Computed values

Formula  Symmetry  Case  Theory  Result
FeCoB2  Pmn21, orthorhombic  (100)-oriented surface, film thickness 9.0 Å  PET-OMat-S (machine-learned potential)  surface energy 3.0 J/m²
Ga2Al2N3As  Cm, monoclinic  -  SevenNet-0 (machine-learned potential)  energy of formation -0.4 eV per atom